Calculated properties

Calculations on S substituting for C next to a Si vacancy in 4H-silicon carbide (4H polytype, charge 0, spin 1, on the hexagonal site of C and the hexagonal site of Si, about Cs symmetry, nucleus: Si with 4 C at 1.83 to 1.91 Å, 1.83 Å from the atom with the most spin, mean of 2 alike, the higher in isotropic coupling's size of 2 such) with HSE06 hybrid DFT (remark: the isotropic part lacks core polarization) yield a principal ²⁹Si hyperfine value (smallest in size) of 12.6 MHz, a principal ²⁹Si hyperfine value (middle in size) of 13.8 MHz and a principal ²⁹Si hyperfine value (largest in size) of 14.5 MHz. With HSE06 hybrid DFT, we obtain for Ga at a substitutional site next to Co in an interstitial position in diamond cubic silicon (charge 0, spin 1, about C3v symmetry, nucleus: Si with 4 Si at 2.35 to 2.36 Å, 4.55 Å from the atom with the most spin, mean of 3 alike) (remark: the isotropic part lacks core polarization) a principal ²⁹Si hyperfine value (smallest in size) of -3.40 MHz, a principal ²⁹Si hyperfine value (middle in size) of -3.55 MHz and a principal ²⁹Si hyperfine value (largest in size) of -4.92 MHz.